Crystal & Symmetry & Case & Theory & Remark & net magnetic moment μ [Bohr magnetons per atom] \\
\hline
cubic Mn (manganese) & Im$\bar{3}$m & - & PBEsol & not the ground state & 0.7 \\
orthorhombic WV$_{3}$S$_{8}$ & Imm2 & lattice parameters set to Mo$_{3}$WS$_{8}$ values & PBE+D3(BJ) & - & 0.1 \\
rhombohedral SbNi$_{2}$AlO$_{6}$ & R3 & ε$_{biax}$ = +2% in the (0001) plane & PBE & - & 0.0 \\
monoclinic Mn$_{3}$LiK$_{2}$F$_{12}$ & C2/m & - & r2SCAN & - & 0.2 \\